Calculated properties

wurtzite GaN with Er on 4.17% of the cation sites, stress-free, one quasi-random Ga46Er2N48 cell
functional: HSE06 hybrid DFT
remark: this method missed its lab check; 4f levels left out
calculated bandgap energy (counting any defect levels): 3.22 eV